- ZnSb4(NH3)6S7 (P-1): r²SCAN electronic contribution to the dielectric constant from r2SCAN 5.06
- CsCl-type GdCd(110) surface: r²SCAN work function φ 3.5 eV
- TbFe6Ga6 (Immm): r²SCAN compression modulus 127 GPa
- ScRh7 (Fm-3m): r²SCAN shear modulus G 134 GPa, Young's modulus E 339 GPa